Crystal; Case; Method; Remark; Result
(2×1)-O/W(110) with 1/2 ML of O at 3-fold sites; "reaction SiMe3(NMe2) → C5H14NSi* + H* (by C-H scission, on the surface's metal atoms; SiMe3(NMe2) = (dimethylamino)trimethylsilane), simulation cell cross-section 1.13 nm²"; RPBE//r2SCAN+rVV10; not checked against measurements; reaction energy from the separated reactants to the adsorbed products, with the surface annealed 0.76 eV
surface decomposition of CH₃CHCHC(CH₃)O* to CH₃CCHC(CH₃)O* + H* on the Si termination of CoSi₂(111); -; rev-vdW-DF2; not checked against measurements; ΔE of reaction with adsorbates at infinite separation 0.26 eV
Al(CH₃)₂Cl₂* → Al(CH₃)₂Cl* + Cl* on Al/Co-terminated CoAl(110); -; RPBE//rev-vdW-DF2; "this method puts whole depositions too far uphill; a bond is so stretched that an adsorbate may be little more than its pieces; a pose with a barely broken bond is lower"; ΔE of reaction with adsorbates at infinite separation -0.02 eV
Ru(CH₂CHCHCH₂)* + O* -> Ru(CH₂CHCHCH)* + OH* on Ru (101̄5); -; rev-vdW-DF2; this method puts whole depositions too far uphill; ΔE of reaction with adsorbates at infinite separation 0.12 eV
native cobalt oxide, modelled as wurtzite CoO(0001) with 5.7 bridging OH/nm²; "reaction O-H* + HfCl4 → O-HfCl3* + HCl at a full inhibitor layer of aniline (bound by aniline + OH* → C6H6N* + H2O; 3.6 per nm²), simulation cell cross-section 1.40 nm²"; optB88-vdW//r2SCAN+rVV10; "not checked against measurements; this method nearly closes the oxide's gap"; overall reaction energy, separated reactants to separated products -1.55 eV
surface decomposition of SiHCH₂CHCH₂* to SiCH₂CHCH₂* + H* on the Si termination of NiSi₂(111); -; r2SCAN+rVV10//rev-vdW-DF2; not checked against measurements; ΔE of reaction with adsorbates at infinite separation 0.12 eV
the reaction cyclo[CH(SiCl)CHCHCHCH]* → cyclo[CH(Si)CHCHCHCH]* + Cl* on Si-terminated C49-TiSi2(021) (axes a < c < b); -; r2SCAN+rVV10//rev-vdW-DF2; not checked against measurements; ΔE of reaction with adsorbates at infinite separation -0.24 eV
the reaction SiI3* → SiI2* + I* on Si-terminated IrSi(011) (axes b < a < c); -; optB88-vdW//rev-vdW-DF2; not checked against measurements; ΔE of reaction with adsorbates at infinite separation -0.79 eV